Computed values

Within r²SCAN, Sn3Pb3Si2 (P3m1, #156) ((0001)-plane biaxial strain: +1%) is found to have a lattice constant a of 4.567 Å, a lattice constant c of 14.95 Å, a density of 6.357 g/cm³, a mean distance to the nearest neighbour of 2.718 Å, a shortest distance from Si to its first shell of neighbours of 2.390 Å and a longest distance from Si to its first shell of neighbours of 2.390 Å.
Within PBEsol, RuPtGaAl (F-43m, #216) is found to have a volume of 14 Å³/atom.
Within HSE06, Cu2Al3 (P-3m1, #164) is found to have an energy of formation of -0.2 eV/atom.
Within GFN1-xTB (tight binding), rock-salt InN ((110)-plane biaxial strain: -1.6%) is found to have a lowest optical phonon at the zone centre (negative if imaginary) of 252.0 cm⁻¹.
Cs2SeI4 (I4/mmm, #139) ((001)-plane biaxial strain: +2.4%) was studied in optB88-vdW, where its energy relative to the unstrained cell equals 2.922 meV/atom and its mean in-plane stress, positive in tension equals 0.375 GPa.
Within mBEEF, Ni6Au3ZnCu2 (C2/m, #12) is found to have a net moment of 0.3 μB/atom.
Within PET-OMat-S (machine-learned potential), GeSi6C (R3m, #160) ([1-100] axis strained uniaxially by +2.4%) is found to have an energy relative to the unstrained cell of 4.471 meV/atom and a uniaxial stress, positive in tension of 3.276 GPa.
HfFeGa5 (P4/mmm, #123) was studied in MS-B86bl, where its calculated band gap equals 0.0 eV.